First-principles data

a single ruthenium adatom at the Ni-substituted A step (square microfacet) of Ru(0001), Ni in every third edge site was studied in transition-state theory on PBEsol (remark: the same calculation in r2SCAN+rVV10 missed its lab check on barriers; a lower route may have been missed; functionals disagree on its spin; the added element's arrangement is assumed; the prefactor is assumed, and may be tenfold off), where its per-path rate constant for interlayer exchange down the step at 25 °C equals 240 s⁻¹, its per-path rate constant for interlayer exchange down the step at 100 °C equals 26000 s⁻¹, its per-path rate constant for interlayer exchange down the step at 250 °C equals 5.7e+06 s⁻¹ and its per-path rate constant for interlayer exchange down the step at 400 °C equals 1.1e+08 s⁻¹. Ge (Fd-3m) with Zn on 1.56% of the Ge sites (6.8×10²⁰ cm⁻³) (periodic array of neutral dopants, at the undoped r2SCAN lattice, no spin-orbit coupling, conduction band edge taken at L) was studied in LAK on r2SCAN geometries (remark: not checked against measurements), where its doping-induced shift of the lowest level of the split conduction band edge equals 0.058 eV, its spectral weight of the lowest level formed by splitting of the conduction band edge E_c equals 84 %, its ΔE of the second-lowest split CBM level (doped minus undoped) equals 0.275 eV and its spectral weight of the second-lowest CBM-derived level equals 11 %. Within HISS, Ni on Al's site in rhombohedral LaAlO3 (space group R-3c) (net spin 0 μB at charge +1 and 1 μB at charge 0) is found to have a ΔQ (+1/0) of 2.10 amu^½ Å and a max. atomic displacement, +1/0 of 0.16 Å. The N–O complex (N_C–O_C) in diamond (C) (charge -1, Cs symmetry, atom: the defect's O, with 2 C as neighbours) was studied in r²SCAN, where its C-O-C angle equals 130 deg. The reaction SbH2* → SbH* + H* (decomposition of an adsorbed fragment; the group's H moves to a surface Si atom that is three or more bonds from its site, and its Sb atom bonds to a surface Si atom that is bonded to its site) at the two atoms of one dimer (Si-SbH2 and Si-H) on otherwise clean Si(001)-2×1 (2.36 nm² cell) was studied in transition-state theory on rev-vdW-DF2//r2SCAN+rVV10 (remark: r2SCAN+rVV10 missed its lab check on barriers; a bare dimer is flat rather than buckled in some state; a spin crossing wasn't calculated; its electronic state is in doubt; the forward barrier counts from a state in which a bond has already changed), where its log₁₀ of the first-order rate constant for crossing the barrier from an intermediate, in s⁻¹, at 400 °C equals 8.1, its log₁₀ of the first-order rate constant for crossing the barrier from an intermediate, in s⁻¹, at 600 °C equals 9.1, its log₁₀ of the first-order rate constant for crossing the barrier from an intermediate, in s⁻¹, at 800 °C equals 9.7 and its log₁₀ of the first-order rate constant for crossing the barrier from an intermediate, in s⁻¹, at 1000 °C equals 10.2. Within optB88-vdW//rev-vdW-DF2, CH3CH2CH2(ads) → CH3CHCH2(ads) + H(ads) on the Pt(111) surface (remark: the same calculation in rev-vdW-DF2 missed its lab check) is found to have an energy barrier for the surface reaction from the adsorbed initial state of 0.68 eV. Within HISS, a Si vacancy near the interface of nitrided SiO2 on Si(110) (8.4 Å into the Si from interface 1, at a site bonded to 4 Si) (remark: one site in one model; the same calculation in HSE06 missed its lab check) is found to have a trap energy E_T − E_V for the +2/+1 transition, referenced to the Si valence band of 0.07 eV, a trap energy E_T − E_V for the +1/0 transition, referenced to the Si valence band of 0.40 eV, a trap energy E_T − E_V for the 0/-1 transition, referenced to the Si valence band of 0.96 eV and a trap energy E_T − E_V for the -1/-2 transition, referenced to the Si valence band of 1.17 eV. Within r2SCAN + T-matrix and Boltzmann transport, Er at a substitutional site in α-germanium (q = +1, Er relaxed off-site, no electron–phonon scattering) (remark: this method missed its lab check on dopants that give free carriers; rough, as its electronic state depends on the k-points; sensitive to a small gap between the defect's levels; its structure depends on the supercell's size) is found to have a concentration of defects at which the phonon thermal conductivity at room temperature falls by 10% of 2.4e+18 cm⁻³ and a concentration of defects at which the phonon thermal conductivity at room temperature falls by 50% of 5.1e+19 cm⁻³. Cl on Se's site next to Re on W's site in 2H-WSe2 (space group P63/mmc) (2H polytype, at the measured lattice, charge 0, atom: Cl with 2 W at 2.50 Å, 2 Se at 3.05 Å and 1 Re at 3.15 Å, part of the defect) was studied in r2SCAN ΔSCF (remark: such values missed their lab check, which had only other elements), where its ΔE_B(Cl 2p) relative to Cl_Se (q = +1) equals -2.03 eV, its initial-state contribution to the Cl 2p core-level shift relative to substitutional Cl on the Se site in charge state +1 equals -2.03 eV and its final-state screening term in ΔE_B(Cl 2p) relative to Cl_Se(q = +1) equals 0.00 eV. MoI4 adsorbed on Si-terminated tetragonal MoSi2(112) precovered with 16.9 Si per nm² (1.24 nm² cell) was studied in optB88-vdW//rev-vdW-DF2 (remark: the same calculation in rev-vdW-DF2 missed its lab check on clean surfaces; the surface itself rearranges; the layer rearranges into a lower form than its reference; the layer has a lower arrangement that the search missed), where its ΔE_ads (negative for stable adsorption) equals -3.50 eV. gaseous HfOF2 (name: difluorooxohafnium) was studied in G0W0@ωB97X-D3(BJ)//ωB97X-D3(BJ) (remark: not checked against measurements), where its binding energy of occupied level 7, counted from the highest, with levels of like energy grouped equals 15.9 eV, its binding energy of occupied level 8, counted from the highest, with levels of like energy grouped equals 26.6 eV and its binding energy of occupied level 9, counted from the highest, with levels of like energy grouped equals 35.7 eV. The reaction SnCl2(g) → SnCl2* (addition to dangling bonds; the Sn atom bridges the two sites) at the two atoms of one dimer (bare Ge and bare Ge) on otherwise Cl-passivated Si(001)-(2 × 1) surface (2.36 nm² cell) was studied in HSE06-D3(BJ)//r2SCAN+rVV10 (remark: its k-points omit Γ, so the gap may be too wide), where its theoretical gap between the highest occupied and lowest unoccupied levels of the unreacted thin slab (surface states included) equals 1.65 eV, its pre-reaction HOMO level of the slab relative to E_vac equals -6.46 eV, its slab LUMO energy relative to vacuum before the reaction step equals -4.81 eV and its theoretical thin-slab E_g including surface states in the adsorbed-product state equals 2.22 eV. Within HSE, Co on Hf's site in HfSiO4 (space group I41/amd) (charge -3, spin 1, about C2v symmetry, nucleus: O with 1 Si at 1.60 Å, 1 Hf at 2.00 Å and 1 Co at 2.25 Å, 2.25 Å from the atom with the most spin, mean of 2 alike) is found to have a ¹⁷O isotropic hyperfine coupling constant of -10.0 MHz, a ¹⁷O anisotropic HFCC A_aniso (A∥ = A_iso + 2A_aniso) of -2.10 MHz, a ¹⁷O quadrupolar coupling constant C_Q of -3.61 MHz, an asymmetry of the EFG tensor of 0.11, an atomic spin population (Voronoi partitioning) of 0.011 electrons and a local s-channel spin population (PAW-sphere projection) of 0.002 electrons. The reaction Al(tfac)2* + F* → AlF(tfac)2(g) (tfac = trifluoroacetylacetonate) at the added Al atom (originally bonded to 5 F) on α-AlF3(01-12) with one added AlF3 unit (1.92 nm² cell) was studied in RPBE//r2SCAN+rVV10 (remark: not checked against measurements), where its E_des(etch product) equals 0.56 eV. Within PBEsol on rescaled r2SCAN geometries, a self-supporting film (orientation (101), thickness 0.67 nm) of Os2Al3 (space group I4/mmm) (11 atomic layers, both faces Al-terminated and cut 0.59 Å above the next Al layer, 300 K, current along [010]) (remark: not checked against measurements) is found to have a G_ball/W (ΔE_F = -0.2 eV) of 4.89 G₀/nm, a G_ball/W (ΔE_F = -0.1 eV) of 6.25 G₀/nm, a G_ball/W (ΔE_F = +0.1 eV) of 4.25 G₀/nm and a G_ball/W (ΔE_F = +0.2 eV) of 4.02 G₀/nm. Within r2SCAN on r2SCAN+rVV10 geometries, a surface Al atom (bonded to 4 O; 2.4 Å below the adsorbate-free surface's top heavy atom) beside intact adsorbed AlCl3 on clean surface of Al2O3 in the amorphous phase (coverage 0.90 per nm²) (remark: one small patch, and a learned potential made the glass; partly dissociated, with a bond stretched by over 18%; a bond of the surface opens) is found to have a Bader atomic charge q(Al) in the electronic ground state of 2.48 e and an atoms-in-molecules (AIM) charge on Al with the core vacancy present and its charge counted of 2.94 e. the gas-phase reactant complex of Ti(CH3CH(CH3)O)4 + CH3OH -> Ti(CH3CH(CH3)O)3(CH3O) + CH3CH(CH3)OH (protolysis) (singlet) was studied in ωB97X-D3(BJ), where its relative entropy at 298 K and 1 bar (vs. separated reactants) equals -166.7 J/(mol K) and its net Hirshfeld charge on the first reactant moiety equals -0.12 e. Au self-diffusion along the Σ9 (114)[1-10] symmetric tilt grain boundary in fcc Au was studied in RPBE (remark: the same calculation in r2SCAN missed its lab check; may depend on the cell's width), where its activation energy for Au self-interstitial migration along [22-1] equals 0.32 eV. Ta migration by the vacancy mechanism in Ni2Si (space group Pnma) (on Ni's site, paired with a vacancy of Ni, axes b < a < c) was studied in PBEsol on r2SCAN geometries (remark: not checked against measurements; activation energies built on it missed their lab check), where its E_m along [010] equals 1.78 eV, its upper bound on the 3D migration barrier equals 2.09 eV and its highest saddle-point energy for solute jumps, relative to the most stable solute–vacancy pair equals 1.40 eV. the second intermediate in the aqueous cleavage of the Sn-O bond of Sn(OH)F2-OSn(OH)3 (a cluster model of SnO2) by HF2⁻ (3 further explicit waters, etchant at 1 mol/L, a path on which the metal first binds the new group; at this point: with the bond whole and a new group other than water on the metal) was studied in B3LYP-D4/C-PCM, where its length of the Sn–O bond to the leaving group equals 2.120 Å. Within optB86b-vdW on r2SCAN geometries, Hf on Ta's site in TaB2 (space group P6/mmm) (remark: not checked against measurements) is found to have a heat of solution of hafnium (references: bulk Hf and bulk Ta) of -1.21 eV. Within r2SCAN+rVV10 on rev-vdW-DF2 geometries, an ordered monolayer of the sulfonic acid C6H6O3S (R-SO3H → RSO3* + ½ H2, R = phenyl) on pristine (111) facet of Ir (3.93 molecules per nm², 2 per cell) (remark: this kind of calculation missed its lab check; such changes were mostly too negative) is found to have an overlayer-induced change in work function ΔW of -3.24 eV. Within ωB97M-V/SMD//B3LYP-D4 with no outer waters, the aqueous conversion of [Ti(C2H3O3)(OH)(H2O)4]²⁺ (octahedral, singlet, ligand bound by 1 alcohol O, protonated at carboxyl O) to [Ti(C2H3O3)(OH)(H2O)3]²⁺ (octahedral, singlet, ligand bound by 1 alcohol O and 1 carboxyl O, protonated at carboxyl O) (balanced by liquid water; ligand, in any protonation state: glycolate) (remark: not checked against measurements) is found to have a Gibbs energy change under standard-state conditions at 25 °C of -1.3 kJ/mol. Within rev-vdW-DF2//r2SCAN+rVV10, the ligand transfer F* + BCl3 → Cl* + BFCl2, which hands Cl to a top Al atom (originally bonded to 3 N and 3 F) on F-covered AlN(0001) having three F atoms for each four uppermost Al (1.33 nm² cell) (remark: not checked against measurements; the polar slab has an unscreened field) is found to have an E_ads of the reactant prior to reaction (more negative = stronger binding) of -1.83 eV, an overall reaction energy, separated reactants to separated products of -0.49 eV, a final-state energy before desorption, relative to the separated reactants of -1.90 eV and a product desorption energy of 1.41 eV.